Computed values

| Formula | Space group | System | Method | Remark | Result |
|---|---|---|---|---|---|
| one Cl atom on freestanding graphene perforated by a six-carbon, single-hexagon pore | - | - | RPBE-D3(0) on r²SCAN+rVV10 geometries | barely checked against measurements; a lower site may be missing | E_ads at the preferred site (vs. isolated atom, > 0 if bound) 4.15 eV; energy relative to ½ Cl2, at its deepest site -2.85 eV; energy relative to an adatom on the pristine sheet, at its deepest site -3.16 eV |
| one Sc atom on a free-standing octahedral (1T) HfSe2 monolayer missing one Se atom from its upper face | - | - | r²SCAN+rVV10 | this method missed its lab check; a site away from the opening is lower | E_bind at the most favourable binding site, free-atom reference, positive when bound 3.97 eV; relative energy of the deepest site (zero: Sc atom in its bulk) 0.23 eV; energy at the most stable site relative to an adatom on the pristine sheet -0.02 eV |
| Ru | P63/mmc | W-C pair (W on Ru's site and interstitial C), 96-site supercell, 2.07 Å apart, sharing 4 host neighbours, C beside 5 Ru | RPBE on rescaled r²SCAN geometries | not checked against measurements | binding energy (positive for attraction) 0.129 eV |
| Ir | Fm-3m | C-F pair (interstitial C and F off-centre on a vacant Ir site), 108-site supercell, 4.77 Å apart, sharing no host neighbours, C beside 6 Ir, F beside 3 Ir | RPBE on rescaled r²SCAN geometries | not checked against measurements; may include binding to the vacancy beside F; the interaction reaches far, so further shells and periodic images may matter | binding energy (positive for attraction) 0.101 eV |
| RuAl (ruthenium aluminide) | Pm-3m | C–C interstitial–interstitial complex, CsCl-structured host, 108-site supercell, separation 5.24 Å, disjoint first-neighbour shells, both C in 2 Al, 4 Ru environments | PBEsol on rescaled r²SCAN geometries | not checked against measurements | binding energy (positive for attraction) -0.045 eV |
| one N atom on free-standing monolayer 1H-WS2 lacking two S atoms, one from each face and as near each other as possible | - | - | HSE06-D3(BJ) on r²SCAN+rVV10 geometries | barely checked against measurements | E_ads at the preferred site (vs. isolated atom, > 0 if bound) 6.60 eV; energy relative to ½ N2, at its deepest site -1.73 eV; energy relative to an adatom on the pristine sheet, at its deepest site -5.77 eV |
| Pb on free-standing 1L h-BN with a single-ring hexavacancy | - | - | r²SCAN+rVV10 | this method missed its lab check | E_bind at the most favourable binding site, free-atom reference, positive when bound 5.11 eV; energy of the transition state for crossing the sheet, with the free atom as zero -5.08 eV; relative energy of the deepest site (zero: Pb atom in its bulk) -2.01 eV; saddle-point energy for Pb permeation through the sheet, relative to bulk Pb -1.98 eV; energy at the most stable site relative to an adatom on the pristine sheet -4.58 eV; ΔETS for passing through the sheet (ref. adatom on pristine sheet) -4.55 eV |
| NiSi (nickel monosilicide) | Pnma | interstitial H paired with C sitting off-centre in the Ni vacancy, MnP-type structure, 96-site supercell, separation 2.57 Å, 1 shared host neighbour, C with 4 Si and 1 Ni neighbours, H with 2 Ni and 2 Si neighbours | RPBE on rescaled r²SCAN geometries | not checked against measurements; may include binding to the vacancy beside C; the interaction reaches far, so further shells and periodic images may matter | binding energy (positive for attraction) 0.056 eV |
| one Cd atom on a free-standing octahedral (1T) ZrS2 monolayer missing one S atom from its upper face | - | - | rev-vdW-DF2 on r²SCAN+rVV10 geometries | the same calculation in r2SCAN+rVV10 missed its lab check | E_bind at the most favourable binding site, free-atom reference, positive when bound 0.90 eV; energy of the transition state for crossing the sheet, with the free atom as zero 2.25 eV; energy at the most stable site relative to an adatom on the pristine sheet -0.72 eV; ΔETS for passing through the sheet (ref. adatom on pristine sheet) 2.43 eV |
| Mo (molybdenum) | Im-3m | pair of substitutional ruthenium (replacing molybdenum) and interstitial oxygen atoms, supercell: 108 sites, separation: 1.96 Å, shared host neighbors: none, Mo neighbors of O: 4 | RPBE on rescaled r²SCAN geometries | not checked against measurements; the interaction reaches far, so further shells and periodic images may matter | binding energy (positive for attraction) 0.132 eV |
| CuAl2 | I4/mcm | Mn-Mn pair (Mn on Cu's site), θ phase structure, 96-site supercell, 2.33 Å apart, on lattice sites 2.40 Å apart, sharing 4 host neighbours, antiparallel moments | r²SCAN | not checked against measurements; the functionals find different magnetic states | binding energy (positive for attraction) 0.212 eV |
| one cesium atom on free-standing monolayer 1H-MoSe2 with oxygen in place of one selenium of the upper face | - | - | rev-vdW-DF2 on r²SCAN+rVV10 geometries | the same calculation in r2SCAN+rVV10 missed its lab check | E_bind at the most favourable binding site, free-atom reference, positive when bound 2.13 eV; energy of the transition state for crossing the sheet, with the free atom as zero 7.79 eV; energy at the most stable site relative to an adatom on the pristine sheet -0.66 eV; ΔETS for passing through the sheet (ref. adatom on pristine sheet) 9.26 eV |
| Al (aluminum) | Fm-3m | H_i-O_i defect pair, supercell of 108 sites, d(H–O) = 3.43 Å, no host neighbors in common, CN(H–Al) = 4, CN(O–Al) = 4 | RPBE on rescaled r²SCAN geometries | not checked against measurements | binding energy (positive for attraction) 0.019 eV |
| one Cs adatom on free-standing 1L 1H-MoS2 with one substitutional Re (Re_Mo) | - | - | HSE06+rVV10 on r²SCAN+rVV10 geometries | the same calculation in r2SCAN+rVV10 missed its lab check | E_bind at the most favourable binding site, free-atom reference, positive when bound 2.21 eV; energy of the transition state for crossing the sheet, with the free atom as zero 10.46 eV; energy at the most stable site relative to an adatom on the pristine sheet -0.03 eV; ΔETS for passing through the sheet (ref. adatom on pristine sheet) 12.64 eV |
| one Zr atom on free-standing monolayer 1T-PtS2 with one S vacancy in the upper face | - | - | HSE06+rVV10 on r²SCAN+rVV10 geometries | the same calculation in r2SCAN+rVV10 missed its lab check; at its deepest site the atom has taken the place of one Pt, which it pushed off; a lower state that displaces an atom of the sheet isn't counted | E_bind at the most favourable binding site, free-atom reference, positive when bound 7.95 eV; energy at the most stable site relative to an adatom on the pristine sheet -2.09 eV |
| Sr single atom + V_Te(top) + V_Te(bottom), same column, in free-standing 1H-MoTe2 monolayer | - | - | rev-vdW-DF2 on r²SCAN+rVV10 geometries | the same calculation in r2SCAN+rVV10 missed its lab check | E_bind at the most favourable binding site, free-atom reference, positive when bound 3.34 eV; energy of the transition state for crossing the sheet, with the free atom as zero -1.12 eV; energy at the most stable site relative to an adatom on the pristine sheet -2.41 eV; ΔETS for passing through the sheet (ref. adatom on pristine sheet) -0.19 eV |
| Rh (rhodium) | Fm-3m | C_i-F_Rh defect pair (F off-center), supercell of 108 sites, d(C–F) = 2.52 Å, no host neighbors in common, CN(C–Rh) = 5, CN(F–Rh) = 4 | RPBE on rescaled r²SCAN geometries | not checked against measurements; may include binding to the vacancy beside F | binding energy (positive for attraction) 0.357 eV |
| single Sr atom on freestanding GaS monolayer with one S vacancy in the top S layer | - | - | r²SCAN+rVV10 | this method missed its lab check | E_bind at the most favourable binding site, free-atom reference, positive when bound 3.09 eV; energy of the transition state for crossing the sheet, with the free atom as zero -0.75 eV; relative energy of the deepest site (zero: Sr atom in its bulk) -1.12 eV; saddle-point energy for Sr permeation through the sheet, relative to bulk Sr 1.23 eV; energy at the most stable site relative to an adatom on the pristine sheet -1.42 eV; ΔETS for passing through the sheet (ref. adatom on pristine sheet) 0.93 eV |
| Cu (copper) | Fm-3m | pair of substitutional cobalt (replacing copper) and interstitial boron atoms, supercell size: 108 sites | RPBE on rescaled r²SCAN geometries | not checked against measurements; the lone B has another site of nearly the same energy; the functionals find different magnetic states | binding energy of the lowest-energy configuration found (positive = attractive) 0.682 eV |
| single Cr atom on freestanding 1T-SnS2 monolayer with two S vacancies at nearest sites on opposite faces | - | - | r²SCAN+rVV10 | this method missed its lab check; a lower state that displaces an atom of the sheet isn't counted | E_bind at the most favourable binding site, free-atom reference, positive when bound 3.61 eV; relative energy of the deepest site (zero: Cr atom in its bulk) 0.14 eV; energy at the most stable site relative to an adatom on the pristine sheet -0.41 eV |
| Co (cobalt) | Fm-3m | pair of Ti atoms, each substituting for Co,, supercell of 108 sites, pair 2.70 Å apart on sites 2.48 Å apart with 4 host neighbours in common, moments aligned parallel | RPBE on rescaled r²SCAN geometries | the same calculation in r2SCAN missed its lab check on indium's pairs in Cu and Ag | binding energy (positive for attraction) -0.245 eV |
| one O atom on free-standing graphene with a divacancy whose 4 rim atoms are replaced by O | - | - | HSE06-D3(BJ) on r²SCAN+rVV10 geometries | barely checked against measurements; a lower site may be missing | E_ads at the preferred site (vs. isolated atom, > 0 if bound) 3.38 eV; energy relative to ½ O2, at its deepest site -0.70 eV; energy relative to an adatom on the pristine sheet, at its deepest site -1.78 eV |
| one Pb atom on free-standing nanoporous graphene with a F-terminated one-ring pore (6 C atoms removed, 6 rim atoms each bonded to one F) | - | - | rev-vdW-DF2 on r²SCAN+rVV10 geometries | the same calculation in r2SCAN+rVV10 missed its lab check; a lower state that displaces an atom of the sheet isn't counted | E_bind at the most favourable binding site, free-atom reference, positive when bound 0.72 eV; energy at the most stable site relative to an adatom on the pristine sheet -0.25 eV |
| Zr adatom on freestanding 1T-PtSe2 (monolayer) with an isolated Pt vacancy | - | - | r²SCAN+rVV10 | this method missed its lab check; may not be converged; the atom pulls one of the sheet's from its place; a much deeper state that heals the lattice may be missing | E_bind at the most favourable binding site, free-atom reference, positive when bound 12.31 eV; relative energy of the deepest site (zero: Zr atom in its bulk) -6.35 eV; energy at the most stable site relative to an adatom on the pristine sheet -8.71 eV |